Computed values

Crystal  Space group  System  Theory  Remark  Result
rhombohedral BTO  -  Ca_Ti, at the chemical-potential limit giving the lowest formation energy, Δμ(Ca) = -5.31 eV, Δμ(Ti) = -8.9 eV (elemental references)  r2SCAN with HSE06 band edges  not checked against measurements  formation energy with Fermi level at valence band top (charge 0) 2.43 eV; formation energy with Fermi level at valence band top (charge -2) 3.85 eV; formation energy with Fermi level in mid gap -0.11 eV
InAl7N8  Cm  Pt on Al's site, an ordered alloy, on the 2a site with 4 N neighbours at a mean 1.91 Å, with chemical potentials relative to the elements of -1.88 eV for Pt and -3.06 eV for Al  r2SCAN with HSE06 band edges  not checked against measurements  formation energy with Fermi level at valence band top (charge +2) 4.12 eV; formation energy with Fermi level at valence band top (charge +1) 4.73 eV; formation energy with Fermi level at valence band top (charge 0) 6.25 eV; formation energy with Fermi level at valence band top (charge -1) 8.89 eV; formation energy with Fermi level at valence band top (charge -2) 12.19 eV; formation energy with Fermi level in mid gap 6.25 eV
C-type dysprosia  -  Au_i, at the chemical-potential limit giving the lowest formation energy, Δμ(Au) = 0 eV (elemental reference)  r2SCAN with HSE06 band edges  a lower state may be missing; the defect may not keep this charge in a larger cell; an unsure finite-size correction; the guest's 4f shell is frozen; not checked against measurements  formation energy with Fermi level at valence band top (charge +5) -1.24 eV
t-hafnia  -  C_i, chemical potentials referenced to the elemental phases  DFT-HSE06  a lower state may be missing; not checked against measurements  formation energy with Fermi level at valence band top (charge -2) 13.42 eV
argutite (germania)  -  Se_O, at the chemical-potential limit giving the lowest formation energy, Δμ(Se) = -0.47 eV, Δμ(O) = -2.73 eV (elemental references)  r2SCAN with HSE06 band edges  an unsure finite-size correction; not checked against measurements  formation energy with Fermi level at valence band top (charge +4) -0.81 eV; formation energy with Fermi level at valence band top (charge +3) 0.97 eV
CuAu-ordered GaAlAs2  P-4m2  Mn on Al's site, an ordered alloy, in the growth that favours it most, with chemical potentials relative to the elements of -0.51 eV for Mn and -0.73 eV for Al  r2SCAN with HSE06 band edges  the defect may not keep this charge in a larger cell; not checked against measurements  formation energy with Fermi level at valence band top (charge -2) 4.30 eV
rhombohedral perovskite LAO  -  Ag_Al, at the chemical-potential limit giving the lowest formation energy, Δμ(Ag) = 0 eV, Δμ(Al) = -7.22 eV (elemental references)  r2SCAN with HSE06 band edges  not checked against measurements  formation energy with Fermi level at valence band top (charge +2) 0.40 eV; formation energy with Fermi level at valence band top (charge +1) 1.68 eV; formation energy with Fermi level at valence band top (charge 0) 3.22 eV; formation energy with Fermi level at valence band top (charge -1) 5.84 eV; formation energy with Fermi level at valence band top (charge -2) 9.06 eV; formation energy with Fermi level in mid gap 3.18 eV
Al8SbAs7  F-43m  interstitial Au, an ordered alloy, in the growth that favours it most, with chemical potentials relative to the elements of -0.37 eV for Au  r2SCAN with HSE06 band edges  a lower state may be missing; the defect may not keep this charge in a larger cell; not checked against measurements  formation energy with Fermi level at valence band top (charge +3) 2.34 eV
ferroelectric LiNbO3  R3c  interstitial Pt, in the growth that favours it most, with chemical potentials relative to the elements of 0 eV for Pt  r2SCAN with HSE06 band edges  a lower state may be missing; not checked against measurements  formation energy with Fermi level at valence band top (charge +3) -5.31 eV; formation energy with Fermi level at valence band top (charge +1) 1.56 eV; formation energy with Fermi level at valence band top (charge -2) 13.10 eV
2H-tungsten diselenide  -  Pd_W, at the chemical-potential limit giving the lowest formation energy, Δμ(Pd) = -0.55 eV, Δμ(W) = -1.41 eV (elemental references)  r2SCAN+rVV10 with HSE06 band edges  not checked against measurements  formation energy with Fermi level at valence band top (charge +1) 2.55 eV; formation energy with Fermi level at valence band top (charge 0) 2.79 eV; formation energy with Fermi level at valence band top (charge -1) 3.57 eV; formation energy with Fermi level at valence band top (charge -2) 4.95 eV; formation energy with Fermi level in mid gap 2.79 eV
ordered PbZr0.5Ti0.5O3  No. 160  Ag_Pb, site 3a, first shell 9 × O at 2.77 Å on average, in the dopant's best-case growth limit, with Ag at 0 eV and Pb at -1.39 eV versus their elemental reference phases  r2SCAN with HSE06 band edges  not checked against measurements  formation energy with Fermi level at valence band top (charge +1) 0.99 eV; formation energy with Fermi level at valence band top (charge -1) 2.54 eV; formation energy with Fermi level in mid gap 0.60 eV
orthorhombic PZO  -  Cr_Zr, at the chemical-potential limit giving the lowest formation energy, Δμ(Cr) = -3.9 eV, Δμ(Zr) = -8.27 eV (elemental references)  r2SCAN with HSE06 band edges  not checked against measurements  formation energy with Fermi level at valence band top (charge -4) 13.34 eV; formation energy with Fermi level in mid gap 0.20 eV